DFT results

Task: estimate the optB88-vdW//r2SCAN+rVV10 result for the reaction C3H9Si* + H2 → C3H10Si + H* at a full inhibitor layer of hexamethyldisilazane (bound by SiMe3(NHSiMe3) + H* → SiC3H9* + SiC3H11N; 2.8 per nm²) on amorphous SiO2 surface bearing 4.1 OH groups per nm² (cell footprint 1.45 nm²) (remark: r2SCAN+rVV10 missed its lab check on layers' densities and losses; one patch of a glass that a learned potential made; the slab has a lower form).
Answer: activation barrier (from the adsorbed state) 2.49 eV, transition-state energy (relative to the separated reactants) 2.44 eV, reaction energy (from the separated reactants to the adsorbed products) 0.81 eV, reaction energy (from the separated reactants to the separated products) 1.40 eV and desorption energy of the gaseous product 0.58 eV

Task: estimate the HSE06-D3(BJ)//r2SCAN+rVV10 result for the reaction SiH2* → Si* + H2(g) (elimination from an adsorbed fragment; the group's H leaves with one of its own H atoms) bridging neighbouring atoms of two dimers in one row (Ge and Ge) on otherwise H-covered Ge/Si(001)-(2×1) with 1 ML Ge (cell cross-section 2.36 nm² parallel to the surface) (remark: not checked against measurements).
Answer: activation barrier 2.02 eV and reverse barrier (from the adsorbed products) 0.82 eV

Q: What does RPBE//r2SCAN+rVV10 give for the reaction O-H* + InMe3 → O-InMe2* + CH4 (first ligand exchange) on Si(100)-2×1 surface with one OH and one H per dimer and all OH groups aligned on one side of the row (calculated in a cell of 1.18 square nanometers) (remark: r2SCAN+rVV10 missed its lab check on barriers)?
A: The activation barrier (from the adsorbed state) is 0.39 eV, the transition-state energy (relative to the separated reactants) is 0.58 eV, the reverse barrier (from the adsorbed products) is 1.69 eV and the overall barrier (largest rise from any state to a later one, desorption included) is 0.58 eV.

Q: What does HSE06-D3(BJ)//r2SCAN+rVV10 give for the etch step (*N)2SiF2 + H(g) → (*N)SiHF2 + *N• (H• breaking the Si-N back bond, from the Si side; once the site has reacted with 1 HF; the site also has a dative bond to *NH2) on β-phase Si3N4(0001) with mixed surface termination, 6.0 NH2 plus 6.0 NH per nm² (simulation cell with a 1.50 nm² cross-section parallel to the surface) (remark: this method missed its lab check on barriers; a lower path may exist; semilocal DFT tends to lower or remove radicals' barriers)?
A: The activation barrier (from the adsorbed state) is 0.59 eV, the transition-state energy (relative to the separated reactants) is 0.58 eV, the reverse barrier is 0.07 eV and the overall barrier (largest rise from any state to a later one) is 0.59 eV.